Calculated properties

Calculations on the etch step (*Si)GeI3 + H(g) → *Si• + GeHI3(g) (H• breaking the last Ge-Si back bond, from the Ge side) on Si(111), with one H on each top Si atom (1.15 nm² cell) with rev-vdW-DF2//r²SCAN+rVV10 (remark: not checked against measurements) yield a binding energy of the reactant on the surface before reaction (negative if bound) of -0.09 eV and an energy of reaction between the separated reactants and the separated products of -0.56 eV.
Calculations on the reaction O-H* + SiH2I2 → O-SiH2I* + HI (first ligand exchange) on amorphous SiO2 with 4.1 OH per nm² (1.45 nm² cell) with HSE06-D3(BJ)//r²SCAN+rVV10 (remark: not checked against measurements; one patch of a glass that a learned potential made) yield a pre-reaction adsorption energy, negative when bound of -0.96 eV, an E(separated products) − E(separated reactants) of -0.44 eV, a ΔE_rxn from the separated reactants to the separated products, at the most favourable site found of -0.69 eV, an E(adsorbed products) − E(separated reactants), before desorption of -0.74 eV and an energy required to desorb the gaseous product of 0.30 eV.